DFT results

* α-cristobalite SiO$_{2}$(101) slab with single (Q3) silanols at a coverage of 4.9 nm⁻², surface O atom (bonded to H and Si, and to Mo of the adsorbate; level with the adsorbate-free surface's top heavy atom) beside the adsorbed product of the step O-MoCl2(OH)2* + H2O → O-MoCl(OH)3* + HCl (earlier: MoCl5 binds at O-H and loses Cl as HCl, then H2O replaces the grafted group's Cl with OH, releasing HCl (twice)), coverage 0.61 per nm²: PBEsol ΔSCF on r²SCAN+rVV10 geometries (remark: its lab check passed, but had no case like this; the product may have lower forms) O 1s core-level binding energy (CLBE, from the surface's pre-adsorption vacuum level, aligned to one measured peak) 538.91 eV, XPS chemical shift of O 1s from the substrate component 0.96 eV
* amorphous HfO$_{2}$ surface with OH at an areal density of 6.7 nm⁻², surface O atom (bonded to 2 Hf, and to Mo of the adsorbate; 1.7 Å below the adsorbate-free surface's top heavy atom) beside intact adsorbed MoOCl4, coverage 0.84 per nm²: PBEsol ΔSCF on r²SCAN+rVV10 geometries (remark: its lab check passed, but had no case like this; one small patch, and a learned potential made the glass; at best metastable, as a reacted form is lower; a bond of the surface opens) O 1s core-level binding energy (CLBE, from the surface's pre-adsorption vacuum level, aligned to one measured peak) 535.77 eV, XPS chemical shift of O 1s from the substrate component 1.26 eV
* monoclinic HfO2(001) between TiN(111) electrodes, O atom (bonded to 2 Hf at 1.99 to 2.00 Å and 1 Ti at 2.04 Å; 2.1 Å into the monoclinic HfO2(001) from the electrode's outer plane) in a stack: PBEsol ΔSCF on r²SCAN geometries (remark: atoms' shifts narrowly missed their lab check; one small model of the interface; the oxide's binding energies are probably too high) Fermi-level-referenced O 1s binding energy (calibrated with one measured line) 531.14 eV
* bare α-Al2O3(0001), surface O atom (bonded to 3 Al, and to In of the adsorbate; 0.2 Å below the adsorbate-free surface's top heavy atom; one of 3 alike) beside reacted InMe3 (split into CH3In (on O) and 2 × CH3 (on Al)), coverage 0.73 per nm²: r²SCAN ΔSCF on r²SCAN+rVV10 geometries (remark: its lab check passed, but had no case like this; other products may be lower) O 1s core-level binding energy (CLBE, from the surface's pre-adsorption vacuum level, aligned to one measured peak) 535.84 eV, XPS chemical shift of O 1s from the substrate component 0.50 eV, ΔBE_initial(O 1s) vs. substrate peak 0.42 eV, ΔBE_final(O 1s) vs. substrate peak 0.08 eV
* amorphous InGaZnO$_{4}$ surface with OH at an areal density of 6.9 nm⁻², surface O atom (bonded to Zn and Ga, and to Si of the adsorbate; 0.4 Å below the adsorbate-free surface's top heavy atom) beside reacted SiH(NMe2)3 (split into C6H18N3Si (on O) and H (on Ga)), coverage 0.86 per nm²: r²SCAN ΔSCF on r²SCAN+rVV10 geometries (remark: its lab check passed, but had no case like this; one small patch, and a learned potential made the glass; the surface is metastable, as it has a lower form; other products may be lower) O 1s core-level binding energy (CLBE, from the surface's pre-adsorption vacuum level, aligned to one measured peak) 536.02 eV, XPS chemical shift of O 1s from the substrate component 1.47 eV, ΔBE_initial(O 1s) vs. substrate peak 0.70 eV, ΔBE_final(O 1s) vs. substrate peak 0.77 eV
* (0001)-oriented wurtzite-phase ZnO, surface-hydroxylated to 5.6 bridging OH groups/nm², surface O atom (bonded to Zn, and to Si of the adsorbate; accepting an H bond from O; 0.7 Å above the adsorbate-free surface's top heavy atom) beside reacted SiMe3Cl (split into C3H9Si (on O) and Cl (on Zn)), coverage 0.92 per nm²: HSE06 ΔSCF on r²SCAN+rVV10 geometries (remark: its lab check passed, but had no case like this; the slab has an unscreened polarization field; the slab's own field lowers the top's lines by roughly 0.2 eV against the substrate's; other products may be lower) O 1s core-level binding energy (CLBE, from the surface's pre-adsorption vacuum level, aligned to one measured peak) 533.22 eV, XPS chemical shift of O 1s from the substrate component 0.10 eV
* adsorbate-free Mo (110) facet, O atom (bonded to 3 Mo of the surface) of the adsorbed product of the step OH* → O* + H* (earlier: OH is adsorbed alone), coverage 0.89 per nm²: PBEsol ΔSCF on r²SCAN+rVV10 geometries (remark: the product may have lower forms) O 1s XPS peak position on a Fermi-referenced binding-energy scale calibrated with one measured line 530.54 eV
* bare Ir(111), O atom (bonded to C and Si, and to Ir of the surface; one of 2 alike) of intact adsorbed Si(OEt)4, coverage 0.98 per nm²: PBEsol ΔSCF on r²SCAN+rVV10 geometries (remark: its lab check passed, but had no case like this) O 1s XPS peak position on a Fermi-referenced binding-energy scale calibrated with one measured line 532.27 eV